Computed values

orthorhombic Cu₃Sn(021)/cubic TiN(100) stack, coincidence cell 2 / r2SCAN+rVV10 / work of separation 1.27 J m-2 / shortest nearest-neighbor distance across the interface 2.03 angstrom / contact potential difference Φ(film) − Φ(substrate) 1.71 eV
tetragonal TiAl(001)/cubic CrN(100) stack / r2SCAN+rVV10 (remark: this method failed a lab check: work of separation) / work of separation 3.76 J m-2
orthorhombic Cu₂SnTe₃(101)/trigonal Ge₂Sb₂Te₅(0001) stack / r2SCAN+rVV10 / shortest nearest-neighbor distance across the interface 3.18 angstrom / interface dipole Δ -0.189 eV
hexagonal Mo₂GaC(0001)/tetragonal SnO₂(100) stack / r2SCAN+rVV10 / shortest nearest-neighbor distance across the interface 1.94 angstrom / interface dipole Δ -1.27 eV
Ni(111)/polar orthorhombic hafnia-type HfO₂(100) interface / r2SCAN+rVV10 with HSE06 band edges / electron injection barrier 2.15 eV [experiment: Ni on HfO2: Schottky barrier for electrons 3.4 eV (ALD film on (100) Si, internal photoemission)]
Ba2S3 (I41md) / HSEsol / formation energy -1.87 eV atom⁻¹
cubic ScN(100) on an orthorhombic Na₂PtO₂(001) substrate, coincidence cell 2 / r2SCAN+rVV10 with HSE06 band edges / valence band offset of the film with respect to the substrate 0.721 eV / conduction band offset of the film with respect to the substrate -1.54 eV
cubic LuS(100)/tetragonal ZnGa₂S₄(100) / r2SCAN+rVV10 with HSE06 band edges (remark: this method failed a lab check: a barrier's change between two metals on one substrate) / electron injection barrier 0.753 eV / hole injection barrier 2.82 eV